We ran HSE06 at r2SCAN's lattice on the O–O complex (O_{P}–O_{P}) in zinc-blende GaP (F-43m) (q = -2, point group C1) (remark: the cell may be too small) and found that its length of the shortest O–Ga bond at the defect center in a supercell of 64 lattice sites with single-k-point sampling is 1.864 Å and its average distance of 3 Ga neighbors from the defect's O having the longer nearest-Ga distance, 64-site supercell with one k-point is 1.972 Å.